Calculated properties

LiInO<sub>2</sub> [I4<sub>1</sub>/amd], neutral antisite Li on the In sublattice, 32-atom supercell at +1.2% (001) epitaxial strain by DFT-PBEsol => mean outward shift of the defect site's first shell of neighbours -0.001 Å, largest shift of a host atom 0.256 Å
Mg6SeSTe4 [C2/m, monoclinic], point defect V_Te⁰ (site 2 of 2), 36-atom supercell by DFT-PBEsol => mean outward shift of the defect site's first shell of neighbours -0.132 Å, largest shift of a host atom 0.474 Å